Q: What does the study of a defect (r2SCAN, along one configuration coordinate) give for the point defect Fe(Ge) in chalcopyrite-type zinc germanium diphosphide?
A: The FWHM of the defect emission band at 300 K is 0.15 eV.

Task: estimate the the study of a defect (r2SCAN, along one configuration coordinate) result for Tl on Sr's site in Sr2HfO4 (P42/ncm).
Answer: FWHM of the defect emission band at 300 K 0.67 eV and defect Huang-Rhys factor S 24.5

Task: estimate the the study of a defect (r2SCAN+rVV10, along one configuration coordinate) result for Cu on Cd's site in Cd3BeSe4 (P-43m).
Answer: FWHM of the defect emission band at 300 K 0.24 eV and defect Huang-Rhys factor S 5.5

Q: What does the study of a defect (r2SCAN, along one configuration coordinate) give for N on O's site in Te2O5 (P21)?
A: The FWHM of the defect emission band at 300 K is 0.62 eV and the defect Huang-Rhys factor S is 13.8.